Computed values

- Ag3Sb (space group Pmmn): r2SCAN near-Fermi-level density of states (DOS, window half-width ≈ 0.4 eV) 0.202 states/eV per atom
- As₃Co₄Ni₄P (space group I4mm): WC (remark: doubtful: the average over energy may be far from the value at the Fermi level itself, and can even change the other way) near-Fermi-level density of states (DOS, window half-width ≈ 0.4 eV) 0.517 states/eV per atom
- PScTi (space group P4/nmm): PBEsol near-Fermi-level density of states (DOS, window half-width ≈ 0.4 eV) 0.802 states/eV per atom
- L12 CuPt₃: r2SCAN (remark: doubtful) near-Fermi-level density of states (DOS, window half-width ≈ 0.4 eV) 0.775 states/eV per atom
- Cd₅Se₈Sn₃ (space group R3̄m), (0001) in-plane biaxial strain of -1.5%: HSE06 near-Fermi-level density of states (DOS, window half-width ≈ 0.4 eV) 0.120 states/eV per atom, E(ε) − E(0) 3.385 meV per atom, mean in-plane normal stress in the tension-positive convention -1.486 GPa
- TiCrIr6 (space group P4/mmm): revTPSS near-Fermi-level density of states (DOS, window half-width ≈ 0.4 eV) 0.743 states/eV per atom, spin polarization around the Fermi energy 28.35 %, largest local spin magnetic moment μ_spin 1.533 μB
- MoNb₇Ta₄ (space group I4/mmm): BEEF-vdW near-Fermi-level density of states (DOS, window half-width ≈ 0.4 eV) 1.331 states/eV per atom, alloy formation enthalpy from the P4/mmm parent compounds TaMo₂ and TaNb₂ 0.130 meV per atom
- B2 ScZn (space group Pm-3m): r2SCAN near-Fermi-level density of states (DOS, window half-width ≈ 0.4 eV) 0.738 states/eV per atom, highest Γ-point phonon frequency of the simulation cell 220.2 cm⁻¹
- Ba₆GaInO₁₀ (space group I4̄2m): PBEsol near-Fermi-level density of states (DOS, window half-width ≈ 0.4 eV) 1.051 states/eV per atom, highest Γ-point phonon frequency of the simulation cell 617.9 cm⁻¹
- Ni2Ta4S7O5 (space group Amm2): r2SCAN near-Fermi-level density of states (DOS, window half-width ≈ 0.4 eV) 0.214 states/eV per atom, highest Γ-point phonon frequency of the simulation cell 862.4 cm⁻¹, largest local spin magnetic moment μ_spin 0.795 μB
- CoIn₄NiY₂ (space group Amm2): LDA near-Fermi-level density of states (DOS, window half-width ≈ 0.4 eV) 0.686 states/eV per atom
- GaP₃Sb₂ (space group R3): WC near-Fermi-level density of states (DOS, window half-width ≈ 0.4 eV) 0.352 states/eV per atom
- IrTa₂Ti₃ (space group R3̄m): r2SCAN near-Fermi-level density of states (DOS, window half-width ≈ 0.4 eV) 0.749 states/eV per atom
- AsGa₆P₂Sb₃ (space group C2/m): r2SCAN near-Fermi-level density of states (DOS, window half-width ≈ 0.4 eV) 0.405 states/eV per atom
- La₃P₄Sn (space group Pm3̄m): r2SCAN (remark: doubtful) near-Fermi-level density of states (DOS, window half-width ≈ 0.4 eV) 0.260 states/eV per atom
- PtNiAgAl3 (space group P4mm): LAK near-Fermi-level density of states (DOS, window half-width ≈ 0.4 eV) 0.309 states/eV per atom
- Al₃Fe₄In₃Mn₂ (space group I4/mmm): WC near-Fermi-level density of states (DOS, window half-width ≈ 0.4 eV) 1.020 states/eV per atom, spin polarization around the Fermi energy -59.35 %, largest local spin magnetic moment μ_spin 2.526 μB
- CaCdCu4O6 (space group Pmm2): r2SCAN near-Fermi-level density of states (DOS, window half-width ≈ 0.4 eV) 0.282 states/eV per atom
- Pt6MgAl (space group Fm-3m): optB86b-vdW near-Fermi-level density of states (DOS, window half-width ≈ 0.4 eV) 0.677 states/eV per atom, Hill shear modulus 91.99 GPa, E_Hill 242.3 GPa, alloy formation enthalpy from the I4/mcm parent compounds Pt₃Al and Pt₃Mg 2.265 meV per atom, polycrystalline Poisson's ratio ν (Hill average) 0.317, isotropic aggregate VP 4.511 km/s
- Hg₅Se₅SnTe (space group P3m1): optB88-vdW near-Fermi-level density of states (DOS, window half-width ≈ 0.4 eV) 0.361 states/eV per atom
- fluorite-type lutetium dihydride: r2SCAN near-Fermi-level density of states (DOS, window half-width ≈ 0.4 eV) 0.181 states/eV per atom, ħω_p (directional average) 5.279 eV, direction-averaged ρλ 13.88 10⁻¹⁶ Ω m²
- CGaSc₂Zr (space group P4/mmm): HSE06 near-Fermi-level density of states (DOS, window half-width ≈ 0.4 eV) 0.316 states/eV per atom
- CoNiRhTi (space group Pmmm): LDA near-Fermi-level density of states (DOS, window half-width ≈ 0.4 eV) 1.084 states/eV per atom, spin polarization around the Fermi energy -22.63 %, largest local spin magnetic moment μ_spin 0.894 μB
- TaNb5Si4 (space group P4/m): HSE06 near-Fermi-level density of states (DOS, window half-width ≈ 0.4 eV) 0.431 states/eV per atom, highest Γ-point phonon frequency of the simulation cell 480.6 cm⁻¹, alloy formation enthalpy from the P4/mbm parent compounds Nb₃Si₂ and Ta₃Si₂ -12.50 meV per atom
- CrAu5 (space group Pmmm): AM05 near-Fermi-level density of states (DOS, window half-width ≈ 0.4 eV) 0.416 states/eV per atom, largest local spin magnetic moment μ_spin 3.657 μB
- MoN₆Ta₅ (space group Imm2): vdW-DF3-opt2 near-Fermi-level density of states (DOS, window half-width ≈ 0.4 eV) 0.288 states/eV per atom
- Hf₄Mg₃Zr₂ (space group P1̄): LDA near-Fermi-level density of states (DOS, window half-width ≈ 0.4 eV) 0.766 states/eV per atom
- HfSiTa (space group P4/nmm): AM05 near-Fermi-level density of states (DOS, window half-width ≈ 0.4 eV) 0.431 states/eV per atom
- Mg5CdPt4Au2 (space group I4/mmm), at 10 GPa: LDA near-Fermi-level density of states (DOS, window half-width ≈ 0.4 eV) 0.226 states/eV per atom
- C₆Ta₅Ti (space group P3̄m1): WC near-Fermi-level density of states (DOS, window half-width ≈ 0.4 eV) 0.313 states/eV per atom
- Ag₃Bi₆Ni₂Pt (space group R3̄), (0001) in-plane biaxial strain of -0.5%: r2SCAN near-Fermi-level density of states (DOS, window half-width ≈ 0.4 eV) 0.367 states/eV per atom, E(ε) − E(0) 0.370 meV per atom, mean in-plane normal stress in the tension-positive convention -0.583 GPa
- CSi₃Sn (space group Cm): TM near-Fermi-level density of states (DOS, window half-width ≈ 0.4 eV) 0.124 states/eV per atom